A 2D form of BiSb3Se4Te2 [Cm] (3-layer-thick film) was studied in HSE06+D3 (remark: doubtful: the cell may not be fully relaxed), where its theoretical band gap equals 1.06 eV.
Within HISS, a (110)-oriented film of HfAuAg (≈8 Å thick, Ag → Hg substitution at the outermost Ag sites) is found to have a theoretical band gap of 0.00 eV.
The (110) surface plane of Ti2CoGa [P4/mmm] (film thickness 7.8 Å) was studied in GGA-PBEsol, where its theoretical band gap equals 0.00 eV.
Within optPBE-vdW, the (010) surface plane of PdAuAg4 [C2/m] (film thickness 8.1 Å) is found to have a theoretical band gap of 0.00 eV.
Within HSE, the (10-10) surface plane of Zr2PdAl3 [P63/mmc] (film thickness 13.9 Å) is found to have a theoretical band gap of 0.00 eV.
Hf2In [P21/m] was studied in GGA-PBEsol (remark: doubtful: it relaxed to a cell whose proportions differ from the given one's by over 8%), where its theoretical band gap equals 0.00 eV.
Within r²SCAN+D3(BJ)-ATM, Sc3CF3 [R-3] is found to have a theoretical band gap of 0.00 eV.
Within HSE12s, a (001)-oriented film of NbGe (≈10 Å thick, Nb → Ti substitution at the outermost Nb sites) is found to have a theoretical band gap of 0.00 eV.
A 2D form of CrSCl (chromium sulfide chloride) [P3m1] (2-layer-thick film) was studied in rVV10, where its theoretical band gap equals 1.03 eV.
Within PBEsol+DMFT, the (110) surface of LaYRhCu [F-43m] (4.9 Å film) is found to have a theoretical band gap of 0.00 eV.
Within r²SCAN+SOC, the (010) surface plane of WPt5 [Cmmm] (film thickness 11.7 Å) is found to have a theoretical band gap of 0.00 eV.
Within HSE, the (10-10) surface plane of Ca2LaGa6 [P6/mmm] (film thickness 12.7 Å) is found to have a theoretical band gap of 0.00 eV.
In3Ga2N2Sb3 [C2] was studied in CAM-B3LYP (remark: doubtful: the step to a band edge, which was taken from another method's bands, may not hold here), where its theoretical band gap equals 1.81 eV.
Within GGA-PBEsol, Ga4AlAsSb4 [Cm] is found to have a theoretical band gap of 0.00 eV.
Within optPBE-vdW, InGa3Te3S [Cm] is found to have a theoretical band gap of 0.56 eV.
The (100) surface plane of Ta2Al3 [Fdd2] (film thickness 6.8 Å) was studied in r²SCAN, where its theoretical band gap equals 0.00 eV.